With DFT-r2SCAN, we obtain for a C(i) center in FeSi-type ruthenium monosilicide a minimum C–Si interatomic distance in charge state 0 of 1.79 Å. Calculations on tricarbonyl(trimethylenemethane)ruthenium adsorbed on a full inhibitor layer of 3-hexyne (bound by hexyne → C6H9* + ½ H2; 3.4 per nm²), less one molecule per cell, on pristine Co(0001) (1.47 nm² supercell) with r2SCAN+rVV10 (remark: the reference layer relaxed to a lower form) yield a minimum C(molecule)–Co(surface) distance of 1.82 Å, a precursor Ru height relative to the top of the undisturbed layer (highest heavy atom) of -1.8 Å and a net QTAIM (Bader) charge of the adsorbed species of -1.74 e. Calculations on an O atom (bonded to 2 Ga and 1 Zn; 3.80 Å from the defect) at interstitial H (charge +1; as a hydroxyl; nearest metals In at 2.6 Å, In at 2.7 Å, Ga at 2.9 Å, In at 3.0 Å and Ga at 3.1 Å) in amorphous indium gallium zinc oxide with an atomic ratio of In:Ga:Zn = 3:1:2 with HSE06 on r2SCAN geometries (remark: such values missed their lab check; a learned potential made the glass) yield a ¹⁷O QCC (C_Q) of -5.24 MHz. With LDA on r2SCAN+rVV10 geometries, we obtain for a substrate-free ZrO2 film 6 cation layers thick, cut parallel to the (001) plane of the monoclinic P21/c crystal (uncovered surfaces, 1×2 periodic cell) (remark: not checked against measurements) a surface energy γ (mean of both faces) of 1.71 J m⁻², a ΔE vs. bulk monoclinic (P21/c) of 477.9 meV per cation and a magnitude of the vacuum-level offset between the two faces of 0.00 eV. With r2SCAN+rVV10, we obtain for a substrate-free Hf0.5Zr0.5O2 film 5 cation layers thick, cut parallel to the (111) plane of the monoclinic P21/c crystal (Hf/Zr alternating plane by plane, after adsorption of 1 H2O per side per 49 Å² cell) (remark: not checked against measurements; sensitive to the arrangement of H) a ⟨q_Bader⟩ of cations in cation layer 1 (numbered from the higher-E_vac side) of 2.65 e, a ⟨q_Bader⟩ of cations in cation layer 2 (numbered from the higher-E_vac side) of 2.66 e, a ⟨q_Bader⟩ of cations in cation layer 3 (numbered from the higher-E_vac side) of 2.66 e, a ⟨q_Bader⟩ of cations in cation layer 4 (numbered from the higher-E_vac side) of 2.66 e and a ⟨q_Bader⟩ of cations in cation layer 5 (numbered from the higher-E_vac side) of 2.64 e. With DFT-HSE06, we obtain for hydrogen interstitial close to the amorphous ZrO2/amorphous Al2O3 interface (0.6 Å deep in amorphous Al2O3 measured from interface 1, site bonded to 1 O for charge +1 and to 1 Al + 1 Zr for charge -1, Fermi level at the VBM of amorphous ZrO2, H2 molecules as reservoir) (remark: one site in one model; the H stays a proton, with its electrons on the stack's own atoms; not checked against measurements) a ΔH_f (q = 0) of 1.40 eV. Calculations on the Tc + Au system (two neutral atoms in free space) (positive sign corresponds to δ+ on Au, lowest electronic state obtained) with scalar-relativistic r2SCAN yield a net electric dipole at a pair distance of 0.9 Å of -3.80 D, a net electric dipole at a pair distance of 1 Å of -4.00 D, a net electric dipole at a pair distance of 1.1 Å of -4.25 D, a net electric dipole at a pair distance of 1.2 Å of -4.60 D, a net electric dipole at a pair distance of 1.3 Å of -0.11 D and a net electric dipole at a pair distance of 1.4 Å of -0.12 D. With HSE06 ΔSCF on r2SCAN+rVV10 geometries, we obtain for a surface Si atom (bonded to H and 2 Si, and to O of the adsorbate; 1.6 Å below the adsorbate-free surface's top heavy atom) beside reacted MoO2Cl2 (split into Cl2MoO (on N) and O (on Si)) on NH2/H-terminated Si(100)-(2×1) (one of each per dimer, all NH2 on the same side of the dimer row) (θ = 0.85 nm⁻²) (remark: its lab check passed, but had no case like this; other products may be lower) a Si 2p3/2 binding energy (referenced to the vacuum level of the adsorbate-free surface, calibrated to one measured line) of 104.62 eV and a Si 2p3/2 BE shift from the substrate signal of 1.26 eV. With r2SCAN+rVV10, we obtain for O3 adsorbed on hydroxylated wurtzite ZnO(0001), with 5.6 bridging OH per nm² (coverage 0.92 per nm², intact) (remark: the gap nearly closes, so it's sensitive to the cell and method; the slab has an unscreened polarization field; a bond of the surface opens) a surface deformation energy of 0.78 eV, an adsorbate strain energy (distortion/interaction analysis) of 0.41 eV, an E_int between the deformed adsorbate and surface of -2.69 eV, a nonlocal vdW term of the adsorption energy of -0.21 eV, a change in vibrational zero-point energy (ZPE) due to adsorption of 0.02 eV and a highest harmonic ν̃ of the adsorbate of 1033 cm^-1. Calculations on the reaction Mo(C6H6)2* → Mo(cyclo[CCHCHCHCHCH])(C6H6)* + H* on Mo(111) with RPBE//rev-vdW-DF2 (remark: this method puts whole depositions too far uphill) yield a Δ_rE for separately adsorbed species of -2.92 eV. With CCSD(T)//ωB97X-D3(BJ), we obtain for the reaction PF2Br(g) + e⁻ → PF2⁺(g) + Br⁻(g) + e⁻ (remark: not checked against measurements) a thermochemical threshold E_th(0 K) of 8.49 eV. Calculations on the gas-phase dissociative electron attachment e⁻ + RhMe(CO) → Rh(CO) + CH3⁻ with PBE0-D3(BJ)//ωB97X-D3(BJ) (remark: not checked against measurements) yield a thermochemical threshold E_th(0 K) of 2.34 eV. With a collision-limit estimate on PBE0-D3(BJ), we obtain for the gas-phase reaction SnH3(OSiMe3) → SnH3 + OSiMe3 (remark: not checked against measurements) an upper limit of log10 k∞ (k∞ in s⁻¹) at 200 °C of -23.7, an upper limit of log10 k∞ (k∞ in s⁻¹) at 300 °C of -16.4 and an upper limit of log10 k∞ (k∞ in s⁻¹) at 400 °C of -11.3. Calculations on Pd on Sc's site in Al3Sc in Pm-3m with RPBE + defect scattering theory (remark: not checked against measurements) yield a residual resistivity per atomic percent in the dilute limit of 21.5 μΩ cm per at.%. With scalar-relativistic r2SCAN, we obtain for the Sr + Ag system (two neutral atoms in free space) (different orbitals for different spins, lowest state found) a total spin squared ⟨S²⟩ at an interatomic distance of 0.7 Å of 3.76, a total spin squared ⟨S²⟩ at an interatomic distance of 0.8 Å of 0.77, a total spin squared ⟨S²⟩ at an interatomic distance of 0.9 Å of 0.77, a total spin squared ⟨S²⟩ at an interatomic distance of 1 Å of 0.76, a total spin squared ⟨S²⟩ at an interatomic distance of 1.1 Å of 0.76 and a total spin squared ⟨S²⟩ at an interatomic distance of 1.2 Å of 0.76. With DFT-r2SCAN, we obtain for tetragonal Ni2 Sn1 Zr2 in P4/mbm, #127 (remark: not checked against measurements; the lattice has imaginary phonons at 295 K in one or more functionals) a Sn s-state weight in the summed PDOS at E_F of 1 % and a Sn-p fraction of the projected DOS at the Fermi energy of 8 %. With ωB97M-V//ωB97X-D3(BJ), we obtain for the gas-phase dissociation Zr(vinyl)(OMe)3⁺ → Zr(OMe)3 + C2H3⁺ (remark: not checked against measurements) a dissociation energy at 0 K of 3.88 eV. With DFT-HSE06, we obtain for near-interface oxygen vacancy in a-SiO2/a-InGaZnO4 (3.1 Å into the amorphous InGaZnO4 from interface 2, total charge +2, reaction: H in the O vacancy + H on a nearby anion → the vacancy + H2) (remark: one path at one site in one model; the H2 is bound to the site; the end is hardly a minimum; the reactants have a lower arrangement; not checked against measurements) a reaction energy, ΔE of 1.10 eV. Calculations on TiO2 (rutile phase, 8-f.u. supercell, 1 Ti replaced with Sn) ((110) epi layer, fully strained to SnO2, sp. gr. C1m1) with r2SCAN+rVV10 (remark: not checked against measurements) yield a relative contribution of O orbitals to the VB edge of 0.99, a relative contribution of Ti orbitals to the CB edge of 0.87, a relative contribution of O orbitals to the CB edge of 0.08 and a relative contribution of Sn orbitals to the CB edge of 0.05. With DFT-r2SCAN, we obtain for ZrO2:Ce (Pca2₁, Ce on 6.25% of cation sites) (zero stress, single Zr30Ce2O64 SQS, homogeneous polarization switching via Pbcm, O ions crossing the cation planes) (remark: not checked against measurements) a ferroelectric switching barrier of 142.1 meV per formula unit, a ΔE(reversed − initial), same dopant site occupancy of -0.1 meV per formula unit and a spontaneous polarisation along c, taken as half the switched charge of 69.7 μC/cm². Calculations on the gas-phase negative-ion formation process SrS + e⁻ → S⁻ + Sr with r2SCAN-D4//ωB97X-D3(BJ) (remark: not checked against measurements) yield a thermochemical threshold E_th(0 K) of 1.88 eV. Calculations on a H(i) center in cubic zirconium carbide (ZrC) in Fm-3m, #225 (P_H2 = 1 bar, solid solution only, compounds not considered) with DFT-r2SCAN (remark: not checked against measurements) yield a common logarithm of the equilibrium H-to-host atom ratio in solid solution at 100 °C of -12.3, a common logarithm of the equilibrium H-to-host atom ratio in solid solution at 400 °C of -8.2 and a common logarithm of the equilibrium H-to-host atom ratio in solid solution at 800 °C of -6.3. Calculations on the surface reaction Si2H6* → 2 SiH3* over the Si-terminated (112) plane of tetragonal MoSi2 with r2SCAN+rVV10//rev-vdW-DF2 (remark: not checked against measurements) yield a Δ_rE for separately adsorbed species of -1.45 eV. Calculations on P42/nmc ZrO2 containing 6.25 cation% Gd, 3.12 cation% Ge and compensating vacancies on 1.56% of O sites (fully relaxed, single Zr29Gd2GeO63 SQS) with DFT-r2SCAN (remark: the same calculation in r2SCAN+rVV10 missed its lab check) yield a ΔE relative to the polar Pca2_1 phase of -24.0 meV per formula unit.